compound  symmetry  system  functional  remark  surface energy σ [J/m^2]
U-Pt-In compound U$_2$Pt$_2$In  P4/mbm  (100)-oriented surface, t$_{film}$ = 3.8 Å  PBEsol+D3(BJ)-ATM  not the ground state  2.27